## WMo₃S₄Te₄ (space group Pm, monoclinic)
DFT-PBE results
harmonic average of the effective mass of holes over crystal directions: 1.245 mₑ

## KLa2TaO6 (space group P4mm)
DFT-PBE results
remark: doubtful
harmonic average of the effective mass of holes over crystal directions: 2.981 mₑ

## gamma-trisilicon tetranitride
DFT-PBEsol results
remark: doubtful
harmonic average of the effective mass of holes over crystal directions: 0.764 mₑ

## α-titanium nitride bromide, -0.75% biaxial strain in the (001) plane
LDA+U results
remark: doubtful
harmonic average of the effective mass of holes over crystal directions: 0.398 mₑ

## palladous bromide (space group C2/c, monoclinic), +3.6% shear strain between [001] and [010]
GLLB-SC results
harmonic average of the effective mass of holes over crystal directions: 1.695 mₑ

## Ga₂B₂N₃As (space group Pmm2, orthorhombic), at 4 GPa
rVV10 results
harmonic average of the effective mass of holes over crystal directions: 1.118 mₑ

## SrSnS3 (space group R3m)
rev-vdW-DF2 results
harmonic average of the effective mass of holes over crystal directions: 1.254 mₑ

## HfGe₂Si₃N₈ (space group Pm, monoclinic), -0.8% biaxial strain in the (100) plane
DFT-PBEsol results
remark: doubtful
harmonic average of the effective mass of holes over crystal directions: 1.361 mₑ

## GaAlO₃ (space group R32, rhombohedral)
DFT-PBEsol results
harmonic average of the effective mass of holes over crystal directions: 1.769 mₑ

## PbLa2ZrO6 (space group P21/c)
DFT-PBEsol results
harmonic average of the effective mass of holes over crystal directions: 1.645 mₑ

## NaLiAs₂Se₄ (space group Cm, monoclinic), +2% uniaxial strain along [010]
DFT (LDA) results
harmonic average of the effective mass of holes over crystal directions: 0.677 mₑ

## ZrPb₄Ge₅ (space group I-4, tetragonal)
DFT-PBEsol results
remark: doubtful: the gap is so narrow that the bands may be inverted
harmonic average of the effective mass of holes over crystal directions: 1.276 mₑ

## molybdic anhydride, sheet, -1.5% biaxial strain in its plane
DFT-PBE results
harmonic average of the effective mass of holes over crystal directions: 1.229 mₑ
E_strained − E_unstrained: 4.256 meV/atom
average in-plane stress σ_2D (+ tensile, − compressive): -2.258 N/m

## GeSi9 (space group I-4)
DFT-r2SCAN results
harmonic average of the effective mass of holes over crystal directions: 0.211 mₑ

## Ge₃Si₃N₈ (space group P-6, hexagonal), -2.25% biaxial strain in the (0001) plane, other dimensions held
DFT-PBE results
harmonic average of the effective mass of holes over crystal directions: 1.533 mₑ

## ZrHfO₄ (space group P2₁, monoclinic), on the lattice of ZrTiO4
DFT-PBEsol results
remark: doubtful
harmonic average of the effective mass of holes over crystal directions: 1.760 mₑ